{"formula": "O-Ru(CO)3(tmm·H)* on amorphous TiO2 (4.1 OH nm⁻²) formed by chemisorption of Ru(tmm)(CO)3 at a surface O-H site", "case": "reaction Ru(CO)3(tmm·H)* + H2 → Ru(CO)2(tmm·H)(H2)* + CO, 1.46 nm² supercell", "xc": "r2SCAN+rVV10", "remark": "one patch of a glass that a learned potential made", "final-state (FS) bond length of the new Ru–H bond [angstrom]": 1.80}
{"formula": "amorphous SiO2 with 4.1 OH per nm², carrying the product of O-H* + Ru(tmm)(CO)3 → O-Ru(CO)3(tmm·H)*", "case": "reaction Ru(CO)3(tmm·H)* + H2 → Ru(CO)2(tmm·H)(H2)* + CO, 1.45 nm² cell", "xc": "r2SCAN+rVV10", "remark": "one patch of a glass that a learned potential made; the slab has a lower form", "final-state (FS) bond length of the new Ru–H bond [angstrom]": 1.80}